Simulation summary

gaseous Se(OiPr)2, name: diisopropoxoselenium | B2GP-PLYP-D3(BJ)//ωB97X-D3(BJ) (remark: not checked against measurements) | IE_v 8.28 eV | first adiabatic ionization energy 7.74 eV | AEA 0.84 eV | VDE of the anion 2.85 eV
niobium (110) surface, bare before adsorption, with 1.1 × 10¹⁴ O atoms/cm² adsorbed, periodic surface cell, 0.92 nm² in area | r2SCAN+rVV10 (remark: from a provisional projection) | mean ICOHP of the intact Nb–Nb back bonds before modification, for surface Nb bonded to 1 O of the added atoms -2.13 eV | mean ICOHP of the intact Nb–Nb back bonds after modification, for surface Nb bonded to 1 added O -1.82 eV
amorphous oxide with a metal composition of In:Ga:Zn = 1:2:1, Ga atom (with a share of the trapped electrons; neighbours O at 1.86, 1.98 and 1.99 Å; nearest metal Zn at 2.36 Å; 3.17 Å from the defect) at interstitial H (charge -1; as a hydroxyl; nearest metals Zn at 2.2 Å, Ga at 2.2 Å, In at 2.7 Å, Zn at 2.8 Å and Ga at 3.1 Å) | HSE06 on r2SCAN geometries (remark: such values missed their lab check; a learned potential made the glass; metals trap two of the electrons, and in HSE06 such forms are almost never as stable as charge +1) | nuclear quadrupole coupling constant C_Q of ⁷¹Ga -29.1 MHz | electric-field-gradient (EFG) asymmetry η 0.75
initially bare cubic TaN(100), after adsorbing 15.6 O per nm², removal of one surface atom as NO(g), 0.77 nm² cell | RPBE//r2SCAN+rVV10 (remark: not checked against measurements; a rebuilt layer, which a real surface needn't reach; an upper bound; r2SCAN+rVV10's magnetism here may be an artefact; the slab may be too thin; the starting surface has a lower form) | lowest-energy removal cost among the sites examined, any ligands taken off the surface 5.68 eV
cubic rocksalt (B1) AlN with strontium and tin substituting 8.33% and 8.33% of the cations, respectively, cell and ions relaxed to zero stress, single Al₄₀Sr₄Sn₄N₄₈ SQS cell | PBEsol (remark: the same calculation in r2SCAN+rVV10 missed its lab check) | E − E_wz 341.9 meV per formula unit
the aqueous reaction Si(CH3)2(OSiH3)(CH2CH2CF3) + H3PO4 → Si(CH3)2(CH2CH2CF3)(OP(O)(OH)2) + SiH3(OH), undissociated molecules at 1 mol/L in pure water, no explicit solvent | DLPNO-CCSD(T)/CBS//B3LYP-D4 plus ωB97M-V/SMD solvation (remark: checked against only a few measurements) | free energy of reaction ΔG_r (T = 25 °C) 5.3 kJ mol⁻¹
an extra La atom in silicon-rich hydrogenated amorphous silicon nitride (SiN:H) with 13% H, charge +1, mean over cells' lowest sites | r2SCAN (remark: the glass is a bond-switching model) | total magnetisation 0.0 μB
gaseous Y(bipy)(C6H9O2)3 (C6H9O2 has SMILES CCC(=O)C=C(C)[O-]), from the crystal with space group P21/c, Z = 4 per primitive cell, hypothetical packing taken from the Er analogue | r2SCAN on an unrelaxed geometry taken from a crystal | energy difference E(S = 1) minus E(S = 0) 283 kJ mol⁻¹